Computed values

| formula | symmetry | functional | d ln μ/d ln V of the magnetic moment μ | bulk modulus −V(∂P/∂V) [GPa] |
|---|---|---|---|---|
| PdCrS2 | P63/mmc, No. 194 | r2SCAN | 1.81 | 73.6 |